With DFT (r2SCAN), we obtain for orthorhombic Ni2CuB [#62] a theoretical VBM–CBM gap of 0.00 eV.

With DFT (r2SCAN), we obtain for tetragonal Y8Ge5As [#82] a V/N of 24.5 Å^3/atom.